DFT results

Task: estimate the DFT (PBEsol) result for orthorhombic WPt<sub>2</sub>Cu (Pmmm, No. 47).
Answer: density of states within about 0.2 eV of the Fermi energy 0.658 states/eV per atom, average Fermi velocity 4.698 10⁵ m/s, Hill shear modulus 118.0 GPa, Hill-averaged Young's modulus 310.2 GPa, Poisson's ratio (Voigt–Reuss–Hill average) 0.314 and longitudinal sound velocity v<sub>l</sub> (polycrystalline) 4.839 km/s

Q: What does optB88-vdW give for MnFe2ZnN (P4/mmm)?
A: The density of states within about 0.2 eV of the Fermi energy is 0.858 states/eV per atom, the spin polarization near E<sub>F</sub> is -26.79 % and the highest spin magnetic moment among all atomic sites is 1.469 Bohr magnetons.

Task: estimate the LAK result for monoclinic TiVC (Cm, No. 8).
Answer: density of states within about 0.2 eV of the Fermi energy 0.781 states/eV per atom

Task: estimate the mBEEF result for cubic NiSi<sub>2</sub> (Fm-3m, No. 225) (shear strain of +2.25% between the [110] and [001] directions).
Answer: density of states within about 0.2 eV of the Fermi energy 0.280 states/eV per atom, average Fermi velocity 6.592 10⁵ m/s, strain energy 1.172 meV atom⁻¹ and shear stress component 1.351 GPa